compound; space group; case; functional; remark; result
aluminum antimonide (AlSb); #216; W incorporated on the Al sublattice (WAl); r²SCAN+rVV10; -; "distance from the W atom to its nearest neighbour, Sb (charge +1) 2.68 Å; displacement of the W atom from the lattice site (charge +1) 0.08 Å; distance from the W atom to its nearest neighbour, Sb (charge 0) 2.68 Å; displacement of the W atom from the lattice site (charge 0) 0.07 Å"
zincblende indium antimonide; -; interstitial W (W_i); r²SCAN+rVV10; this charge state isn't settled; "distance from the W atom to its nearest neighbour, Sb (charge +3) 2.74 Å; distance from the W atom to its nearest neighbour, In (charge +2) 2.93 Å"